Computed values

Within r2SCAN meta-GGA, La2Cu3Ni2O8 (I4/mmm) is found to have a calculated band gap of 0.0 eV.
Within r2SCAN meta-GGA, nonacobalt octasulfide (Fm-3m, No. 225) is found to have a calculated band gap of 0.0 eV. In the lab, Co9S8 (Fm-3m) shows a band gap of 0 eV (metallic, no gap).